Simulation summary

N-vacancy–2F complex near the interface of a Si3N4 overlayer on the polar GaN faces, 1.4 Å deep in a-Si3N4 on N-face GaN (000-1), interface 2 by HSE06 (remark: one site in one model; shallow levels aren't counted) -> preferred charge state in the p-type limit (Fermi level at the GaN VBM) 2 e, thermodynamically stable charge state at E_F = E_CBM in GaN -1 e